Calculated properties

Within r2SCAN+rVV10, Ra2US6 in P42/nmc, no. 137 is found to have a hole mass (in the ab plane) of 2.1 m_e.
Within r2SCAN+rVV10, KZrPS5 in C2/m, no. 12 is found to have a hole mass (along b) of 1.9 m_e, a hole mass (at 27° from c) of 5.2 m_e and a hole mass (at 14° from [101]) of 7.4 m_e.
PuTaO4 in P2/c, no. 13 was studied in r2SCAN meta-GGA, where its hole mass (at 4° from [101]) equals 20 m_e and its hole mass (at 6° from [10−1]) equals 48 m_e.
Within r2SCAN+rVV10, La2TeS2 in Immm is found to have a hole mass (along b) of 1.7 m_e, a hole mass (along a) of 3.5 m_e and a hole mass (along c) of 17 m_e.
Within r2SCAN meta-GGA, NH4MnAs3S6 in R3 is found to have a hole mass (in the ab plane) of 5.8 m_e and a hole mass (along c) of 5.2 m_e.
Ca2Mg(CO3)3 in P31c was studied in r2SCAN meta-GGA, where its hole mass (in the ab plane) equals 4.9 m_e.
Within r2SCAN+rVV10, Hf2TiSe6 in C2/m, no. 12 is found to have a hole mass (at 18° from [10−1]) of 3.5 m_e and a hole mass (across that direction) of 0.20 m_e.
Sr2OSe in P21/c, no. 14 was studied in r2SCAN+rVV10, where its hole mass (at 10° from [10−1]) equals 0.97 m_e, its hole mass (along b) equals 1.3 m_e and its hole mass (at 4° from [101]) equals 2.6 m_e.
Within r2SCAN meta-GGA, ZnAlPSe in R3m, no. 160 is found to have a hole mass (in the ab plane) of 0.53 m_e and a hole mass (along c) of 0.97 m_e.
Within r2SCAN+rVV10, Pb2HgO2I2 in C2/m, no. 12 is found to have a hole mass (at 7° from c) of 0.59 m_e, a hole mass (along b) of 0.79 m_e and a hole mass (at 7° from the normal to the bc plane) of 2.3 m_e.
Within r2SCAN+rVV10, LaBiSe3 in Pnma, no. 62 is found to have a hole mass (along a) of 0.53 m_e, a hole mass (along b) of 0.83 m_e and a hole mass (along c) of 1.2 m_e.
TlSmMo2O8 in P4/nnc was studied in r2SCAN meta-GGA, where its hole mass (in the ab plane) equals 1.7 m_e and its hole mass (along c) equals 8.9 m_e.
CrCmS3 in Pnma, no. 62 was studied in r2SCAN meta-GGA, where its hole mass (along b) equals 0.36 m_e, its hole mass (along a) equals 0.46 m_e and its hole mass (along c) equals 2.6 m_e.
Within r2SCAN meta-GGA, CaYO2Cl in C2/m, no. 12 is found to have a hole mass (along b) of 2.0 m_e, a hole mass (at 17° from a) of 2.4 m_e and a hole mass (at 17° from the normal to the ab plane) of 10 m_e.
RbAgCrO4 in P31c, no. 159 was studied in r2SCAN meta-GGA, where its hole mass (in the ab plane) equals 3.3 m_e.
Tm3CuO6 in P-1, no. 2 was studied in r2SCAN meta-GGA, where its hole mass (at 2° from b) equals 0.53 m_e and its hole mass (at 4° from a) equals 9.8 m_e.